First-principles data

compound  symmetry  case  theory  remark  result
L12 PtPd₃  -  (001) biaxial strain, ε_∥ = -3%, ε_⊥ = 0  optB86b-vdW  without LO-TO splitting  highest-frequency Γ mode without LO–TO splitting 253 cm-1
lithium rubidium mercury telluride LiRbHgTe  F-43m  -  HSE06  -  calculated minimum direct band gap 1.930 eV; median optical transition energy 3.720 eV
Pt₂S₂ClF₃  P1  -  rVV10  -  cell volume per atom 18.7 A^3/atom
Li-Tl compound Li₃Tl  Fm-3m  -  r²SCAN  -  density of states within about 0.2 eV of the Fermi energy 0.364 states/eV per atom; average Fermi velocity 9.092 10⁵ m/s
BaSrSnO4  Cmcm  -  r²SCAN  -  lowest optical phonon frequency at Γ (imaginary shown as negative) -52.60 cm-1
C₄O₆  P2₁/c  external pressure of 4 GPa  rVV10  -  calculated band gap E_g 3.48 eV
titanium aluminum indium nitride Ti₆AlInN₂  Fm-3m  -  OFR2  -  density of states within about 0.4 eV of the Fermi energy 1.074 states/eV per atom; energy of mixing ΔE_mix (reference states: Ti₃InN and Ti₃AlN, both in space group Pm-3m) 6.510 meV per atom
copper arsenide Cu₅As  Cmmm  constrained to the Fe₅As lattice  LDA  -  density of states within about 0.2 eV of the Fermi energy 0.272 states/eV per atom
ScAlPAs  Cc  -  PBEsol  -  transverse elastic wave velocity in the polycrystal 1.809 km s⁻¹; θ_D^el 212.2 K
tantalum carbide  Cmcm  constrained to the TaB lattice  PBEsol  without LO-TO splitting  highest-frequency Γ mode without LO–TO splitting 571 cm-1
titanium molybdenum tungsten carbide Ti₄MoWC₄  Pm  -0.75% (001) biaxial strain  PET-MAD-S 1.6 (machine-learned potential)  -  strain energy 1.719 meV per atom; average in-plane normal stress (+ tensile, − compressive) -3.123 GPa
Ta₅TiCN₅  P3m1  -  SevenNet-0 (machine-learned potential)  -  lowest optical phonon frequency at Γ (imaginary shown as negative) 48.67 cm-1